(101) surface of α-cristobalite SiO2 with Si-CH3 groups at a coverage of 4.9 nm⁻², surface Si atom (bonded to 3 O, and to C of the adsorbate; 2.2 Å below the adsorbate-free surface's top heavy atom) beside reacted hexafluorobutadiene (turned into C5H3F6 (with CH3 from the slab, on Si)), θ = 0.61 nm⁻²
functional: r²SCAN+rVV10
remark: other products may be lower
minimum bond distance r_min(Si–O): 1.60 Å
longest Si–O bond length: 1.61 Å
substrate–adsorbate bond distance d(Si–C): 1.94 Å